Task: estimate the ωB97M-V//r²SCAN+rVV10 result for the reaction Sn(NMe2)4 → Sn(NMe2)3* + NMe2* (dissociative adsorption) on bare monoclinic HfO2(-111) (1.31 nm² supercell) (remark: r2SCAN+rVV10 missed its lab check on barriers; a higher saddle may lie on the way; a lower path may exist; crowded by its periodic images; the saddle covers only a later part of the step; the saddle covers only part of the step).
Answer: energy barrier of the reverse step 0.11 eV

Task: estimate the r²SCAN+rVV10 result for the etch step (*Ge)GeBr3 + HBr(g) → *GeH + GeBr4(g) (HBr breaking the last Ge-Ge back bond; once the site has reacted with 2 HBr) on (100) germanium with a 2×1 dimer reconstruction and every dimer atom singly Br-terminated (cell area 1.28 nm²) (remark: this method missed its lab check on barriers; a barrierless path may exist; a higher saddle may lie on the way; includes the strain of a crowded layer; may include the relief of strain in an etched pit; the saddle covers only a later part of the step; the saddle covers only part of the step).
Answer: energy barrier for the back reaction from the adsorbed product complex 1.88 eV

Q: What does r²SCAN give for an O vacancy defect near the polar-face SiO2/4H-SiC interface, model no. 4 (5.1 Å into the amorphous SiO2 from interface 1, the Si face, (0001), of 4H-SiC against SiO2, total charge 0, reaction: Si-Si + a free H atom → Si• + H-Si, or a bridge of H) (remark: one path at one site in one model; may include a change elsewhere in the stack; not checked against measurements)?
A: The ETS − EFS is 2.39 eV.

Task: estimate the r²SCAN result for an O vacancy near the interface of Al-doped HfO2/SiO2 on Si(001) (0.8 Å into the amorphous SiO2 from interface 2, the first interface of SiO2 with HfO2, total charge +1, reaction: among the atoms of Si-H-Si, a step that breaks Si-H, O-Si and Hf-O and forms Si-Si, O-Hf, O-Hf, O-H, O-Hf and O-Al) (remark: one path at one site in one model; a more direct path may be much lower; the products have a lower arrangement; not checked against measurements).
Answer: ETS − EFS 1.47 eV

Q: What does rev-vdW-DF2//r²SCAN+rVV10 give for the etch step (*N)3Si(NH2) + HCl(g) → (*N)3SiCl + NH3(g) (HCl replacing NH2) on amorphous Si3N4 with 4.3 NH2 and 4.3 NH per nm² (at the Si that starts bonded to N at 1.73, N at 1.73, N at 1.79 and N at 1.79 Å, whose 1.73 Å bond breaks, 1.16 nm² cell) (remark: r2SCAN+rVV10 missed its lab check on barriers; a higher saddle may lie on the way; its edge-sharing tetrahedra may be unusually reactive; one patch of a glass that a learned potential made; one site of one small amorphous model; the saddle covers only a later part of the step; the saddle covers only part of the step; the surface is metastable, as it has a lower form)?
A: The energy barrier for the back reaction from the adsorbed product complex is 0.80 eV.

Q: What does r²SCAN+rVV10 give for near-interfacial oxygen vacancy in the Al2SiO5/GaN(0001) system (2.4 Å into the amorphous Al2SiO5 from interface 1, the Ga face, (0001), of GaN against Al2SiO5, total charge 0, reaction: Si-Si + H2 → Si-H + H-Si) (remark: one path at one site in one model; not checked against measurements)?
A: The ETS − EFS is 2.47 eV.

Task: estimate the r²SCAN+rVV10 result for the etch step (*O)2(*SiCl)SiCl + Cl(g) → (*O)(*SiCl)SiCl2 + *O• (Cl• breaking the Si-O back bond, from the Si side; O inserted in two of its back bonds) on Si(100)-(2×1) surface with every surface dimer terminated by one Cl per atom (1.18 nm² supercell) (remark: this method missed its lab check on barriers; a lower path may exist; any barrier to the etchant's arrival is left out; its electronic state is in doubt; other bonds change too; semilocal DFT tends to lower or remove radicals' barriers; the saddle covers only a later part of the step; the saddle covers only part of the step).
Answer: Eb,rev 1.25 eV

Task: estimate the RPBE//r²SCAN+rVV10 result for the reaction MoO2Cl2 → MoOCl2* + O* (dissociative adsorption) on bare W(110) (1.13 nm² cell) (remark: r2SCAN+rVV10 missed its lab check on barriers; a barrierless path may exist; a higher saddle may lie on the way; a lower path may exist; a structure isn't fully relaxed; the saddle covers only a later part of the step; the saddle covers only part of the step).
Answer: energy barrier of the reverse step 0.16 eV

Q: What does rev-vdW-DF2//r²SCAN+rVV10 give for the reaction O-Mg(C5H5)* + N2H4 → O-Mg(NHNH2)* + CpH (co-reactant's ligand exchange; following O-H* + MgCp2 → O-Mg(C5H5)* + CpH; the grafted Mg is bonded to one O and one OH of the surface) on α-cristobalite SiO2(101) surface with 4.9 single silanol groups/nm² (cell area 1.63 nm²) (remark: r2SCAN+rVV10 missed its lab check on barriers; a lower path may exist; other bonds change too)?
A: The back-reaction barrier from the surface-bound products is 0.53 eV and the effective barrier with desorption included (largest climb from any state to a later one along the reaction path) is 1.16 eV.

Task: estimate the r²SCAN+rVV10 result for a Si dangling bond (backed by two Si and one O) near the interface of Al2O3 on Si(001) (0.6 Å into the Si from interface 2, the lower (001) face of Si against Al2O3, total charge 0, reaction: Si• + HF → Si-F + H) (remark: one path at one site in one model; the released atom ends up bonded, not free; an end point may not be fully relaxed; more than one step, with one saddle converged; not checked against measurements).
Answer: ETS − EFS 1.83 eV

Q: What does HSE06 give for an O vacancy near the interface of amorphous HfO2 on amorphous SiO2 (model 2) (1.2 Å into the amorphous SiO2 from interface 1, total charge 0, reaction: Si-Si + H2 → Si-H + H-Si) (remark: one path at one site in one model; an end point may not be fully relaxed; may include a change elsewhere in the stack; the path dips below its end; the products have a lower arrangement; not checked against measurements)?
A: The ETS − EFS is 2.00 eV and the energy of reaction (final minus initial state) is 0.52 eV.

Q: What does HSE06 give for a Ga dangling bond (backed by three N) near the interface of SiO2 on the polar faces of GaN (0.7 Å into the GaN from interface 1, the Ga face, (0001), of GaN against SiO2, total charge 0, reaction: among the atoms of Ga• + HF, a step that breaks N-Ga, Ga-F and O-H and forms Ga-H, Ga-F and Ga-O) (remark: one path at one site in one model; a more direct path may be much lower; the climb out of an intermediate well exceeds this barrier; more than one step, with one saddle converged; not checked against measurements)?
A: The ETS − EFS is 0.57 eV.

Q: What does HSE06 give for a Si dangling bond (backed by two Si and one Ge, a centre of the Pb family) near the interface of SiO2 layer on Si0.5Ge0.5(001) strained to match silicon in-plane (0.9 Å into the Si0.5Ge0.5 from interface 1, total charge 0, reaction: Si• + NH3 → Si-NH2 + H) (remark: one path at one site in one model; the bonds that change differ from those named; the released atom ends up bonded, not free; may include a change elsewhere in the stack; the products have a lower arrangement; not checked against measurements)?
A: The ETS − EFS is 0.61 eV.

Q: What does ωB97M-V//r²SCAN+rVV10 give for the etch step *TiCl2 + HF(g) → *TiCl2-F + H (on 1 O), where F is shared with Ti (HF splitting its H-F bond) on chlorinated rutile TiO2(110), with 2.6 terminal Cl and 2.6 bridging Cl per nm² (at a site where one Ti atom starts bonded to O at 1.83, O at 1.84, O at 1.96, O at 2.01, Cl at 2.47, Cl at 2.50 Å, 1.15 nm² cell) (remark: not checked against measurements; a higher saddle may lie on the way; includes the strain of a crowded layer; other bonds change too; sensitive to the slab's thickness; the product isn't quite the equation's; the saddle covers only a later part of the step; the saddle covers only part of the step)?
A: The Eb,rev is 1.28 eV.

Task: estimate the r²SCAN+rVV10 result for a Si dangling bond (backed by three Si, a centre of the Pb family) near the interface of (001) silicon with a SiO2 overlayer (0.9 Å into the Si from interface 1, total charge 0, reaction: Si-H + H2O → Si-OH + H2) (remark: one path at one site in one model; not checked against measurements).
Answer: ETS − EFS 1.97 eV

Task: estimate the HSE06-D3(BJ)//r²SCAN+rVV10 result for the reaction AsH2* + H* → AsH* + H2(g) (elimination from an adsorbed fragment; the group's H leaves with the other site's H) at two bonded surface atoms (Ge-AsH2 and Ge-H) on otherwise H-terminated Si(110) (cell area 1.25 nm²) (remark: not checked against measurements; the path's product lies well above the lowest).
Answer: back-reaction barrier from the surface-bound products 0.07 eV